| compound | space group | case | method | result |
|---|---|---|---|---|
| HfSc2B6 | P6/mmm | - | r2SCAN | ΔHf -0.96 eV/atom |
| PbSb3OSe3SF | C2/m | - | HSE06+D3 | net magnetic moment μ 0.00 μB per atom |
| Y2Tc3Rh | P63/mmc | (0001) surface | PBEsol | WF 2.79 eV |
| MnNiF6 | R-3 | temperature: 300 | Boltzmann equation in PET-OMat, on a structure that the potential relaxed and DFT didn't | average κL at 300 K (MLIP, BTE) 6.48 W/m-K; lattice thermal conductivity along the most conductive direction at 300 K from the Boltzmann transport equation with a machine-learned potential 8.24 W/m-K; smallest principal value of the MLIP-based BTE lattice thermal conductivity tensor at 300 K 5.60 W/m-K; κL,max/κL,min at 300 K (MLIP, BTE) 1.47; mean lattice contribution to the thermal conductivity at 300 K with all elements monoisotopic (Boltzmann equation, machine-learnt potential) 6.49 W/m-K; mode-averaged relative phonon linewidth ⟨Γ/ω⟩ (MLFF + BTE, 300 K) 2.40 % |